## amorphous SiO2 surface with an OH density of 4.1 nm⁻², reaction O-H* + SiMe2(NMe2)2 → O-SiMe2(NMe2)* + HNMe2 (SiMe2(NMe2)2 = bis(dimethylamino)dimethylsilane), slab cell with a surface area of 1.45 nm²
r2SCAN+rVV10 results
remark: this method missed its lab check on barriers; one patch of a glass that a learned potential made; the slab has a lower form
E_a from the adsorbed state: 0.50 eV
energy of the transition state with respect to the separated reactants: -0.80 eV

## monoclinic ZnGaInO4 (P2/m), complex of tin replacing indium and a gallium vacancy, Ga and Zn ordered in rows, charge -1, spin 1/2, on the In site with 6 O at a mean 2.19 Å, about C1 symmetry, nucleus: Sn with 6 O at 2.01 to 2.14 Å, part of the defect, 4.86 Å from the atom with the most spin
DD-PBE0 on HSE06 geometries results
integrated spin magnetization in the atom's Voronoi volume: 0.000 electrons